Computed values

When tetraisopropoxohafnium adsorbed on AlN(0001), with NH2 on three in four of the top Al atoms and NH3 on the rest (1.00 nm² cell) is calculated with r2SCAN+rVV10 (remark: crowded by its periodic images; the polar slab has an unscreened field), the shortest distance from the molecule's Hf to the surface's N is 2.56 Å, the shortest distance from the molecule's O to the surface's H is 2.09 Å and the net Bader charge of the adsorbed molecule is -0.05 e.